Computed values

When the Mo((CH3)3CN)2(N(CH3)2)2* → Mo((CH3)3CN)(N(CH3)2)2* + (CH3)3CN* step on Mo(110) with a preadsorbed CO layer of 9.1 nm⁻² (A = 1.75 nm²) is calculated with RPBE//rev-vdW-DF2 (remark: the barrier may be far too high, as the path may not begin at the reactant's lowest pose; the layer rearranges into a higher form than its reference, and a lower one may exist; only an estimate, as no saddle converged; it binds differently on the clean surface), the ETS(covered) − ETS(clean), both relative to the gas phase is 8.37 eV. When the decomposition of N2H4* to NH2NH* + H* on the (10-15) surface of ruthenium precovered with ethylbenzene at 1.8 molecules per square nanometer (1.69 nm² cell, PhEt: ethylbenzene) is calculated with optB88-vdW//rev-vdW-DF2 (remark: the same calculation in rev-vdW-DF2 missed its lab check on clean surfaces' barriers; the clean surface's cell may differ in width), the ETS(covered) − ETS(clean), both relative to the gas phase is 0.56 eV. When HCOOH* decomposition to HCOO* and H* on the (111) face of iridium carrying 1.9 acetylacetonate groups per square nanometer (1.61 nm² cell, acac: acetylacetonate) is calculated with RPBE//rev-vdW-DF2 (remark: the clean surface's cell may differ in width), the ETS(covered) − ETS(clean), both relative to the gas phase is -0.10 eV. We ran rev-vdW-DF2 on the reaction Rh(Me-amd)(CO)2* → Rh(Me-amd)(CO)* + CO* on Rh(111) precovered with 11.4 Al per nm² (1.57 nm² cell, Me-amd: N,N'-dimethylacetamidinate) (remark: this method missed its lab check on clean surfaces' barriers; the layer has a lower arrangement that the search missed; the barrier may be far too high, as the path may not begin at the reactant's lowest pose; the surface itself rearranges; the search may have missed a lower arrangement of the layer; only an estimate, as no saddle converged; it binds differently on the clean surface) and found that its ETS(covered) − ETS(clean), both relative to the gas phase is 0.14 eV.